DFT results

Within r²SCAN, K2GeBr6 (#14) is found to have a shortest distance from K to another atom of 3.351 Å.